Calculated properties

[PET-OMat-S (machine-learned potential)] AuCu5Cl6 (R3, no. 146): ΔH_f = -0.4 eV atom⁻¹
[MACE-MPA-0+D3(BJ) (machine-learned potential)] ordered K0.5Li0.5Se (P63/mmc, no. 194): ΔH_f = -0.8 eV atom⁻¹
[PBE] AlVSe4 (I-4, no. 82) (remark: doubtful: it includes the strain energy of another functional's geometry): ΔH_f = -0.6 eV atom⁻¹
[r2SCAN] Sc2GaP3 (P-6m2): ΔH_f = -1.0 eV atom⁻¹